Calculated properties

| compound | space group | theory | remark | top optical phonon [cm-1] |
|---|---|---|---|---|
| Ag2ZnGeS4 | I-42m | PET-MAD-S 1.6 (machine-learned potential) | without LO-TO splitting | 359 |